At the PBEsol on HSE06 geometries level, a Li–Mg defect pair (LiAl–MgAl) in aluminum nitride (AlN) (charge -1, spin 1, about Cs symmetry, nucleus: Li with 4 N at 1.92 to 2.23 Å, part of the defect, 2.15 Å from the atom with the most spin) shows an isotropic ⁷Li hyperfine coupling a of -6.72 MHz, an axial ⁷Li hyperfine coupling b (A∥ = a + 2b) of -1.14 MHz, a quadrupole coupling eQVzz/h of ⁷Li of 0.30 MHz and a net spin on the atom (in its Voronoi cell) of 0.059 electrons.
At the HSE06 level, Li on Ga's site next to Mn on Ga's site in wurtzite GaN in P63mc (charge +1, spin 1/2, about Cs symmetry, nucleus: Li with 3 N at 1.93 to 2.11 Å, part of the defect, 3.01 Å from the atom with the most spin) (remark: the ground state is unsure; may not be the lowest state of this charge; may be spin-contaminated) shows an isotropic ⁷Li hyperfine coupling a of 8.84 MHz, an axial ⁷Li hyperfine coupling b (A∥ = a + 2b) of -2.61 MHz, a quadrupole coupling eQVzz/h of ⁷Li of 0.35 MHz, a field-gradient asymmetry η of 0.89, a net spin on the atom (in its Voronoi cell) of -0.020 electrons and a net s spin on the atom (in its PAW sphere) of 0.001 electrons.